Calculated properties

At the PW91 level, NiFeRu2 (C2/m) (-1.2% biaxial strain parallel to (001)) shows a theoretical energy gap of 0.00 eV.
According to DFT-PBEsol, AuPtEu2 (Fm-3m) (ε_biax = +2.4% in the (001) plane, all other strains zero) has a nearest-neighbor distance averaged over all atoms of 3.146 Å, a smallest first-neighbour distance of gold of 3.146 Å and a maximum first-shell Au–neighbour separation r_max of 3.146 Å.
According to DFT-PBE, SnC (P63mc) has an average volume per atom of 16.4 Å³/atom.
According to PBEsol+D3(BJ), AlGa2As3 (I-4m2) (+3% biaxial strain parallel to (001)) has a theoretical direct gap Eg,dir of 0.566 eV.
At the DFT-r2SCAN level, NbTiO4 (I-4m2) shows an average volume per atom of 12.4 Å³/atom.
At the GLLB-SC level, ordered Hf0.25Ti0.75O2 (Immm) shows a direction-averaged hole mass mh (harmonic mean) of 2.441 m_0.
At the DFT-PBEsol level, SnHf3O8 (P-4m2) shows an average volume per atom of 11.0 Å³/atom.
At the DFT-r2SCAN level, Ni2Co3Si10 (C2/m) (under uniaxial strain of -3% in the [100] direction) shows a maximum first-shell Co–neighbour separation r_max of 2.319 Å and a strain averaged over the two transverse directions of 0.813 %.
At the DFT-PBEsol level, AuBe5-type Ni5Hf shows an E_f of -0.36 eV/atom.
According to LAK, Ba2ZrTiO6 (P4/mmm) has a direction-averaged hole mass mh (harmonic mean) of 1.276 m_0.
According to DFT-r2SCAN, TiPtNi2Si4 (Pm) has an average volume per atom of 14.0 Å³/atom.
According to DFT-PBEsol, Ni2Pd3PtFe2 (Amm2) (under uniaxial strain of +3.6% in the [010] direction) has a unit-cell parameter a of 3.604 Å, a cell parameter along the b axis of 7.803 Å, a lattice parameter c of 7.476 Å, a D_calc of 11.75 g/cm³, a nearest-neighbor distance averaged over all atoms of 2.558 Å and a smallest first-neighbour distance of palladium of 2.563 Å.
At the DFT-PBE level, Fe3La2C6 (Cmmm) shows a net magnetic moment μ of 0.19 Bohr magnetons per atom.
According to DFT-r2SCAN, Mo5Ge3 (I4/mcm) (-1.6% biaxial strain parallel to (001)) has an average volume per atom of 14.7 Å³/atom.
At the rev-vdW-DF2 level, PbInTe (R-3m) (P = 6 GPa) shows a ΔV/V0 of -16.16 %.
At the BLYP level, NbOsO4 (Cmmm) (+1% uniaxial strain along [100]) shows an average DOS within approximately ±0.2 eV of the Fermi level of 0.511 states/eV per atom.
According to PBE0@PBE, ordered W0.5Mo0.5O3 (Imma) has a theoretical energy gap of 2.39 eV.
According to PET-MAD-S 1.6 (machine-learned potential), MgCdHgTe3 (P3m1) has a bulk elastic modulus of 37 GPa.
At the WC level, V2CdSe4 (Fd-3m) (at the lattice parameters of CdCr2Se4) shows a net magnetic moment μ of 0.57 Bohr magnetons per atom.
According to rVV10, IrOsS4 (P2/m) (P = 1 GPa) has a maximum first-shell Os–neighbour separation r_max of 2.402 Å and a ΔV/V0 of -1.599 %.
At the RPBE level, hcp Cd (P = 8 GPa) shows an average DOS within approximately ±0.2 eV of the Fermi level of 0.232 states/eV per atom, an average Fermi velocity of 13.23 10⁵ m/s, a free-carrier plasma energy averaged over all directions of 7.978 eV, an intraband plasma energy for polarisation parallel to the basal plane of 7.463 eV, a c-axis Drude plasma frequency of 8.919 eV and a ρ0λ averaged over transport directions of 11.84 10⁻¹⁶ Ω m².
When unstrained Pd (Fm-3m) is measured, the band gap is 0 eV (a metal, no gap). At the DFT-PBEsol level, Pd (Fm-3m) (-3% biaxial strain in the (110) plane) shows a theoretical energy gap of 0.00 eV.
According to PET-OMat-S (machine-learned potential), TiMg (R-3m) (at the lattice parameters of MgHf) has a lowest optical-branch frequency at the BZ center (negative for an imaginary mode) of 104.5 cm⁻¹.
According to LAK, Sc2YN3 (I4/mmm) (+1.6% biaxial strain parallel to (001)) has a strain energy per atom of 7.446 meV atom⁻¹ and a mean in-plane stress (negative in compression) of 5.815 GPa.